First-principles data

[transition-state theory on HSE06-D3(BJ)//r²SCAN+rVV10] OH-terminated amorphous SiO2 (4.1 OH nm⁻²), reaction O-[C3H9Si]* + Hf(MeCp)2Me2 → O-Hf(MeCp)2Me* + [C3H9Si]Me (Hf(MeCp)2Me2 = dimethylbis(methylcyclopentadienyl)hafnium) at a full inhibitor layer of (dimethylamino)trimethylsilane (bound by SiMe3(NMe2) + H* → SiC3H9* + C2H7N; 2.8 per nm²), 1.45 nm² periodic slab, gas held at 10 Pa (remark: not checked against measurements; a higher saddle may lie on the way; one patch of a glass that a learned potential made; the slab has a lower form; with estimated vibrations): log10 of the net turnover frequency in s⁻¹ at 150 °C, neglecting competing reactions = -33.4, log10 of the net turnover frequency in s⁻¹ at 250 °C, neglecting competing reactions = -27.4, log10 of the net turnover frequency in s⁻¹ at 350 °C, neglecting competing reactions = -23.4
[transition-state theory on optB88-vdW//r²SCAN+rVV10] bare Ru(0001) slab, reaction RuCp2 → C10H9Ru* + H* (by C-H scission; RuCp2 = bis(cyclopentadienyl)ruthenium) at a full inhibitor layer of trimethoxy(propyl)silane (bound by Si(nPr)(OMe)3 → SiC6H15O3* + ½ H2; 1.9 per nm²), 1.57 nm² periodic slab, gas held at 10 Pa (remark: not checked against measurements; assumes that the H is carried off; the inhibitors move aside, over an unknown barrier; with estimated vibrations): log10 of the net turnover frequency in s⁻¹ at 150 °C, neglecting competing reactions = -4.0, log10 of the net turnover frequency in s⁻¹ at 250 °C, neglecting competing reactions = -3.3, log10 of the net turnover frequency in s⁻¹ at 350 °C, neglecting competing reactions = -2.8
[transition-state theory on r²SCAN+rVV10] bare W(110) slab, reaction RuCp2 → Ru(C5H5)* + C5H5* (RuCp2 = bis(cyclopentadienyl)ruthenium), 1.13 nm² periodic slab, gas held at 10 Pa (remark: this method missed its lab check on sticking probabilities; a higher saddle may lie on the way; crowded by its periodic images; the adsorbed molecule has a nearly broken bond): log10 of the net turnover frequency in s⁻¹ at 150 °C, neglecting competing reactions = 4.2, log10 of the net turnover frequency in s⁻¹ at 250 °C, neglecting competing reactions = 4.2, log10 of the net turnover frequency in s⁻¹ at 350 °C, neglecting competing reactions = 4.1, log10 of the net turnover frequency in s⁻¹ at 450 °C, neglecting competing reactions = 4.1
[transition-state theory on optB88-vdW//r²SCAN+rVV10] OH-terminated amorphous Al2O3 (7.2 OH nm⁻²), reaction O-H* + MoO2Cl2 → O-MoO2Cl* + HCl at a full inhibitor layer of CF3C2H4SH (bound by CF3C2H4SH + OH* → C3H4SF3* + H2O; 2.7 per nm²), less one molecule per cell,, 1.11 nm² periodic slab, gas held at 10 Pa (remark: not checked against measurements; from a constrained structure, not a true saddle; one patch of a glass that a learned potential made; the slab has a lower form; with estimated vibrations): log10 of the net turnover frequency in s⁻¹ at 250 °C, neglecting competing reactions = 0.1, log10 of the net turnover frequency in s⁻¹ at 400 °C, neglecting competing reactions = 0.1, log10 of the net turnover frequency in s⁻¹ at 550 °C, neglecting competing reactions = 0.1
[transition-state theory on r²SCAN+rVV10] amorphous HfO2 with 6.7 OH per nm², reaction O-H* + Hf(NMe2)4 → O-Hf(NMe2)3* + HNMe2 (Hf(NMe2)4 = tetrakis(dimethylamido)hafnium) at a full inhibitor layer of 2,2,6,6-tetramethyl-3,5-heptanedione (enol) (bound by Hthd + OH* → C11H19O2* + H2O; 1.7 per nm²), 1.19 nm² cell, gas at 10 Pa (remark: not checked against measurements; a surface atom is drawn up, over an unknown barrier; an unconfirmed saddle; one patch of a glass that a learned potential made; with estimated vibrations): log10 of the net turnover frequency in s⁻¹ at 150 °C, neglecting competing reactions = -20.3, log10 of the net turnover frequency in s⁻¹ at 250 °C, neglecting competing reactions = -17.5, log10 of the net turnover frequency in s⁻¹ at 350 °C, neglecting competing reactions = -15.5
[transition-state theory on r²SCAN+rVV10] NH2/NH-terminated amorphous Si3N4 (4.3 NH2/nm², 4.3 NH/nm²), reaction WF6 → WF5* + F* at a full inhibitor layer of acetic acid (bound by AcOH + NH2* → C2H3O2* + NH3; 4.3 per nm²), 1.16 nm² periodic slab, gas held at 10 Pa (remark: not checked against measurements; its edge-sharing tetrahedra may be unusually reactive; one patch of a glass that a learned potential made; the product can fall back, so it assumes a further step that takes 1 s; the slab has a lower form; with estimated vibrations): log10 of the net turnover frequency in s⁻¹ at 250 °C, neglecting competing reactions = -3.8, log10 of the net turnover frequency in s⁻¹ at 400 °C, neglecting competing reactions = -5.7, log10 of the net turnover frequency in s⁻¹ at 550 °C, neglecting competing reactions = -6.8